Simulation summary

* Al2In2N3P in Pmm2, orthorhombic: r2SCAN+D3(BJ) density of electronic states g(E) within roughly 0.4 eV on either side of the Fermi level 0.059 states/eV per atom
* ordered Sn0.9Si0.1 in R3m, rhombohedral: PBE+D3(BJ) density of electronic states g(E) within roughly 0.4 eV on either side of the Fermi level 0.102 states/eV per atom
* V2TiWO8 in Pm, monoclinic: DFT (PBEsol) density of electronic states g(E) within roughly 0.4 eV on either side of the Fermi level 0.405 states/eV per atom, spin polarization near EF 58.94 %, largest local spin magnetic moment μ_spin 1.467 Bohr magnetons
* WNb3Si8 in Immm, orthorhombic, neutral Nb vacancy (site 1 of 2), 36-atom supercell: DFT (PBE) density of electronic states g(E) within roughly 0.4 eV on either side of the Fermi level 0.377 states/eV per atom